When a neutral vacant phosphorus site in Au₃PS₃ (R3c) (28-site supercell) is calculated with PBEsol (remark: doubtful: the moment doesn't fit the electron count, so bands are partly filled on this k-mesh), the calculated max. energy gap near EF is 1.010 eV and the calculated E_gap (HOMO-LUMO) is 0.000 eV.
We ran LDA on SiGe (R3m) ((0001) biaxial strain ε = +0.5% (a {111} plane of the underlying cubic structure)) and found that its calculated max. energy gap near EF is 0.342 eV and its calculated E_gap (HOMO-LUMO) is 0.342 eV. When Si0.5Ge0.5 (alloy, amorphous) is measured, the optical gap is 1.43 eV (film, hydrogenated a-Si,Ge:H, about 50 at.% Ge, magnetron sputtered, Tauc plot).